Computed values

DFT (r2SCAN) run on KSrBiO3 (P-3, trigonal) finished: formation energy = -2.0 eV per atom
r²SCAN+rVV10, harmonic run on TiTeS (P-3m1, trigonal) finished: lowest optical phonon at Γ (negative if imaginary) by r2SCAN = 33 cm⁻¹, highest phonon at Γ without the LO shift by r2SCAN = 359 cm⁻¹, lowest phonon among the waves that double the cell (negative if imaginary) by r2SCAN = 17 cm⁻¹, frequency of the most imaginary phonon by r2SCAN (negative, or 0 if there is none) = 0 cm⁻¹, top of the phonon spectrum by r2SCAN = 361 cm⁻¹, mean phonon frequency by r2SCAN = 176 cm⁻¹
DFT-PBEsol run on LiBaPb3 (I4mm) finished: resistivity at 300 K = 32 μΩ cm
DFT (r2SCAN) run on Na10Be4Si4O17 (P-43m) finished: net magnetic moment = 0.0 μB per atom
r²SCAN+rVV10 run on InRhSe2Cl2 (P21/m) finished: volume = 24 Å³ per atom
r²SCAN+rVV10 run on KHgBi (P4/nmm, tetragonal) finished: density = 7.43 g/cm³, energy above competing phases = 41 meV/atom, cohesive energy = 1.72 eV/atom, states at Fermi level = 0.28 per eV per atom
r²SCAN+rVV10 run on BaMo2As2 (R-3) finished: formation energy = -0.7 eV per atom
DFT (r2SCAN) run on Ag2TeS3 (Cc, monoclinic) finished: electronic permittivity by r2SCAN = 8.95
DFT (r2SCAN) run on MgMoB4 (P6/mmm, hexagonal) finished: density = 5.00 g/cm³, cohesive energy = 5.66 eV/atom, states at Fermi level = 0.161 per eV per atom
DFT (r2SCAN) run on Ce5Ru3Al2 (I213) finished: largest atomic moment = 0.72 μB, magnetisation = 0.21 T
DFT (r2SCAN) run on PbHg2F6 (P-3m1, trigonal) finished: volume = 15 Å³ per atom
hybrid DFT (HSE06) run on half-Heusler LiMgBi (F-43m, cubic) finished: theoretical band gap = 1.1 eV [expt.: band gap 0.4 eV (antifluorite type)]
DFT (r2SCAN) run on RbNb(PO4)2 (C2/c, monoclinic) finished: density = 3.20 g/cm³, energy above competing phases = -14 meV/atom, cohesive energy = 5.66 eV/atom
hybrid DFT (HSE06) run on CaCu2O2 (I4_1/amd, tetragonal) finished: theoretical least direct gap = 2.81 eV, density = 4.97 g/cm³, energy above competing phases = 44 meV/atom
DFT (r2SCAN) run on PdAgH (P4/mmm, tetragonal) finished: volume = 12 Å³ per atom
DFT-PBEsol run on Ca3InN (Pm-3m, cubic) finished: volume = 23 Å³ per atom